Calculated properties

Compound & Symmetry & System & Theory & Result \\
\hline
orthorhombic Al$_{3}$As$_{3}$InP & Pmm2, orthorhombic & pressurized to 4 GPa & r2SCAN & lowest optical phonon at the zone centre (negative if imaginary) 57.78 cm⁻¹; mean electronic relative permittivity 8.492; long-wavelength refractive index (mean over directions) 2.914 \\
Sc2SiO5 & Cmc21 & - & rigid-ion Morse (force field) & lowest optical phonon at the zone centre (negative if imaginary) 128.3 cm⁻¹ \\